Computed values

BeAlVO4 [Pnma, #62], (100) surface plane; the study of adsorption in HSE06 (starting from r2SCAN's structures); adsorption energy of NH3 by HSE06: -1.20 eV
KNb8O14 [P-3m1, #164], (0001) surface plane; the study of adsorption in HSE06 (starting from r2SCAN's structures); adsorption energy of NH3 by HSE06: -1.15 eV